Li$_4$Ta$_7$PoO$_{22}$ (R-3, #148) by r²SCAN → shear modulus 30 GPa, elastic modulus 85 GPa
Fe$_4$Ni$_5$Al$_{10}$ (I4/m, #87) by r²SCAN → shear modulus 100 GPa, elastic modulus 242 GPa
MgGeN2 (I-42d) by r²SCAN → shear modulus 87 GPa, elastic modulus 222 GPa
La$_6$Nd$_2$O$_{10}$NF (P2/m, #10) by r²SCAN → shear modulus 45 GPa, elastic modulus 119 GPa